Calculated properties

[r²SCAN+D4] orthorhombic C₂H₂N₂Se (#63): energy of formation = 0.21 eV per atom
[PBE] orthorhombic NbVB₈ (#47): energy of formation = -0.18 eV per atom
[PBE] orthorhombic LaSeI (#59): energy of formation = -1.82 eV per atom
[r²SCAN] MnBe (P63/mmc): energy of formation = -0.05 eV per atom